## InP (F-43m) with Si replacing 3.12% of the In atoms (6.1×10²⁰ cm⁻³), ordered doping with neutral centers, lattice parameters constrained to undoped r2SCAN+rVV10 values, excluding spin-orbit coupling
r2SCAN meta-GGA results
remark: not checked against measurements
scattering potential of the dopant for conduction electrons (product of cell volume and r.m.s. matrix element, wave vector change 0.93 Å⁻¹, 0.90 eV from the band edge): 200 eV Å³

## β-Si3N4, vacancy-aluminum pair (Va_N–Al_Si), most stable configuration of each charge state
HSE06 hybrid DFT results
remark: not checked against measurements
relaxation volume in charge state -1 with the Fermi level at the valence band maximum: 1.8 Å³
relaxation volume (charge state -1, electron reservoir at the CBM): -0.4 Å³

## an extra Sc atom in hydrogenated amorphous silicon carbonitride (SiCN:H) with 39% H, charge 0, mean over cells' lowest sites
PBEsol on r2SCAN geometries results
remark: not checked against measurements; the glass is a bond-switching model
heat of solution relative to bulk Sc: -0.06 eV
incorporation energy relative to an isolated Sc atom: -4.60 eV

## a-SiO2 (free OH termination) + 4.1 HCl(ads)/nm² in a rearranged geometry, removal of one surface atom as SiCl4(g), lateral cell area of 1.45 nm²
rev-vdW-DF2//r2SCAN+rVV10 results
remark: not checked against measurements; a rebuilt layer, which a real surface needn't reach; an upper bound; one patch of a glass that a learned potential made
removal energy at the easiest site found, with any ligands taken from the surface: 5.47 eV

## Ga-Zn-O in the amorphous phase (Ga:Zn at. ratio 2:1), H atom (neighbours Zn at 1.72 Å (which has 3 O), Zn at 1.81 Å (4 O), Zn at 1.92 Å (4 O); nearest O at 2.60 and 2.65 Å) at interstitial H (charge -1; as H on metal; nearest metals Zn at 1.7 Å, Zn at 1.8 Å, Zn at 1.9 Å, Ga at 3.1 Å and Ga at 3.5 Å)
HSE06 on r2SCAN geometries results
remark: such values missed their lab check, which had only other elements; a learned potential made the glass; usually not the lowest form at this charge; includes a lasting rearrangement of the glass
electric quadrupole coupling constant C_Q of the ²H nucleus: 0.049 MHz
electric-field-gradient (EFG) asymmetry η: 0.61

## zinc-blende SiGe in F-43m, C on Si's site next to a vacancy of Si, an ordered alloy, charge -1, spin 1/2, about Cs symmetry, nucleus: Si with 4 Ge at 2.40 to 2.41 Å, 2.41 Å from the atom with the most spin, mean of 2 alike
HSE06 hybrid DFT results
remark: the ground state is unsure; may be spin-contaminated; the isotropic part lacks core polarization
smallest-magnitude principal value of the ²⁹Si hyperfine tensor: -14.3 MHz
²⁹Si A-tensor principal component of second-largest magnitude: -16.0 MHz
silicon-29 hyperfine interaction along the principal axis of strongest coupling: -33.1 MHz

## cyclopentadienyl on RhAl(110) with mixed Al–Rh termination, simulation cell of 1.77 nm² in the surface plane
rev-vdW-DF2 results
remark: not checked against measurements; a forced packing, past saturation
mean formation energy per adsorbate at 4.5 per nm², against CH4(g) and H2(g): 5.68 eV

## Mo(110)-(2×1) with 0.5 ML of O in threefold hollow sites, C atom (bonded to H, 2 C and Co; one of 5 alike) of intact adsorbed CoCp(CO)2, adsorbate coverage of 0.89 per nm²
r2SCAN ΔSCF on r2SCAN+rVV10 geometries results
remark: not checked against measurements
core-level C 1s binding-energy shift (relative to C bonded to H, 2 C and Co in gaseous CoCp(CO)2, after adding the adsorbate-free surface's work function): -1.33 eV
initial-state part of the C 1s shift (relative to C bonded to H, 2 C and Co in gaseous CoCp(CO)2, after adding the adsorbate-free surface's work function): 0.92 eV
final-state (screening) part of the C 1s shift (relative to C bonded to H, 2 C and Co in gaseous CoCp(CO)2, after adding the adsorbate-free surface's work function): -2.25 eV

## gas-phase reaction Ge(NMe2)(OH)3 → Ge(OH)3 + NMe2
a collision-limit estimate on CCSD(T)//PBE0-D3(BJ) results
remark: not checked against measurements
log10 of the upper limit to the high-pressure-limit rate constant (s⁻¹) at 200 °C: -16.8
log10 of the upper limit to the high-pressure-limit rate constant (s⁻¹) at 300 °C: -10.5
log10 of the upper limit to the high-pressure-limit rate constant (s⁻¹) at 400 °C: -6.0

## Ru(0001) (clean surface), reaction [C2H5S]* + Hf(NMe2)4 → NMe2* + [C2H5S]Hf(NMe2)3 (Hf(NMe2)4 = tetrakis(dimethylamido)hafnium) at a full inhibitor layer of ethanethiol (bound by EtSH → C2H5S* + ½ H2; 6.3 per nm²), surface cell area 1.57 nm², p = 10 Pa
transition-state theory on rev-vdW-DF2//r2SCAN+rVV10 results
remark: not checked against measurements; an inhibitor lifts off the surface, over an unknown barrier; from a constrained structure, not a true saddle; the final products' energy is unknown; with estimated vibrations
common logarithm of the net per-site reaction rate in s⁻¹ at 150 °C, competition from other reactions ignored: -57.9
common logarithm of the net per-site reaction rate in s⁻¹ at 250 °C, competition from other reactions ignored: -48.2
common logarithm of the net per-site reaction rate in s⁻¹ at 350 °C, competition from other reactions ignored: -41.5

## the gas-phase reaction Si(NMe2)4 + H2O → Si(NMe2)3(OH) + HNMe2
ωB97M-V//PBE0-D3(BJ) results
remark: not checked against measurements; the barrier from the reactants' complex may be much higher
one-step enthalpic barrier at 298 K, measured from the isolated reactants: 100.0 kJ mol⁻¹
ΔG‡ (298 K, 1 bar), one step, relative to separated reactants: 148 kJ mol⁻¹
ΔG‡ (500 K, 1 bar), one step, relative to separated reactants: 181 kJ mol⁻¹
ΔG‡ (700 K, 1 bar), one step, relative to separated reactants: 213 kJ mol⁻¹

## Ag substituting for Al at the Σ3 (112)[1-10] symmetric tilt grain boundary in CsCl-type RuAl, areal solute density 1.15 atoms/nm²
r2SCAN meta-GGA results
remark: not checked against measurements; a lower, rearranged form isn't counted
energy of segregation from the same kind of site in bulk RuAl to the most stable site (negative if bound): -0.63 eV

## C2H4* → CH2CH* + H* step on the Si-terminated IrSi(011) slab (axes b < a < c)
harmonic transition-state theory on r2SCAN+rVV10//rev-vdW-DF2 results
remark: the same calculation in rev-vdW-DF2 missed its lab check on barriers
decadic logarithm of the forward rate coefficient in s⁻¹ at 200 °C: 5.7
decadic logarithm of the forward rate coefficient in s⁻¹ at 300 °C: 6.9
decadic logarithm of the forward rate coefficient in s⁻¹ at 400 °C: 7.8
log10 of the reverse reaction rate per site in s⁻¹ at unit coverages and 300 °C: 6.1
log10 of the reactive sticking probability at 300 °C: 0.0

## MoO2Br(ads) on Si-terminated t-MoSi2(112) (O precoverage = 12.1 nm⁻²), simulation cell of 1.24 nm² in the surface plane
rev-vdW-DF2 results
remark: the surface itself rearranges; the layer has a lower arrangement that the search missed; may include a further rebuilding of the surface
nearest-neighbour Mo_ads–Si_surf distance: 2.53 Å
nearest-neighbour Br_ads–Si_surf distance: 2.78 Å
nearest-neighbour O_ads–Si_surf distance: 1.70 Å
intra-adsorbate Mo–Br bond length: 2.48 Å
r_max(Mo–O), adsorbate-internal bonds: 1.88 Å

## aqueous oxidation of the Si-Si bond of SiH2(OH)-SiH2CH3 (a cluster model of carbon-doped silicon) by H2O2, 3 additional explicit water molecules, 1 M etchant, stepwise oxidation
ωB97M-V/C-PCM//B3LYP-D4 results
remark: this method missed its lab check
complexation free energy at 25 °C (reactant complex minus separated reactants): 27.4 kJ mol⁻¹
free energy of TS1 with respect to the isolated reactants at 25 °C (Si–O formation with 2 H transfers): 92.7 kJ mol⁻¹
ΔG(separated reactants → intermediate adduct) at 25 °C: 92.9 kJ mol⁻¹
free energy of the second transition state (Si–O bond forming, Si–Si and O–O bonds breaking, hydrogen transfer) with respect to the isolated reactants at 25 °C: 113.6 kJ mol⁻¹
G(product complex) − G(separated reactants) at 25 °C: -532.4 kJ mol⁻¹

## Ga on Hf's site near the interface of amorphous HfO2 on amorphous InGaZn4O7, 3.8 Å into the amorphous HfO2 from interface 1, at a site bonded to 7 O, Fermi level at the VBM of amorphous InGaZn4O7, against α-Ga and hcp Hf
HSE06 hybrid DFT results
remark: one site in one model; includes a wider rearrangement of the stack; its depth differs with its charge; a hybrid's energy for a metal is a doubtful reference; not checked against measurements
ΔHf (q = +1): 5.32 eV
ΔHf (q = -1): 8.56 eV